DFT results

thermal ALD of Ru on Ru(0001) from RuCl4, then HCOOH, doses: 10 Pa for 2 s then 100 Pa for 10 s, with 5 s purges by a mean-field microkinetic model on rev-vdW-DF2 (worse than guessing on published processes) (remark: this model missed its lab check; by-products leave only because the model's crowding weakens their binding; unlimited, CVD-like growth from an endless supply of gas, with solid RuO2 favoured; the outcome rests on a by-product's vapour pressure, which is very unsure) => net growth per cycle of ruthenium at a deposition temperature of 400 °C 21 atoms/nm²
thermal ALD of RuSi on Ru/Si-terminated CsCl-type RuSi(110) from [RuCl2(CO)3]2, then SiHCl3, then H2, doses: 10 Pa for 2 s then 100 Pa for 10 s then 100 Pa for 10 s, with 5 s purges by a mean-field microkinetic model on r2SCAN+rVV10//rev-vdW-DF2 (worse than guessing on published processes) (remark: this model missed its lab check; growth from the precursor alone may be false; the model has no sink for the precursor's carbon, so any that stays limits growth; some by-products' volatility is assumed; self-limited growth, off the film's composition) => net growth per cycle of ruthenium at a deposition temperature of 200 °C 5.0 atoms/nm², net growth per cycle of silicon at a deposition temperature of 200 °C 3.3 atoms/nm²